Simulation summary

## trigonal gold indium tin antimonide (Au4In3Sn2Sb) [#156]
r2SCAN+rVV10 results
elongation of the equilibrium shape: 1.03
flatness of the equilibrium shape: 1
share of the equilibrium shape on its main form of face: 22 %
mean surface energy of the equilibrium shape: 0.802 J/m²
formation energy of a 5 nm particle: -0.020 eV per atom
sphericity of the equilibrium shape: 0.98

## tetragonal copper beryllium gallium telluride (CuBe2GaTe4) [#121]
DFT-HSE06 results
calculated least direct gap: 2.30 eV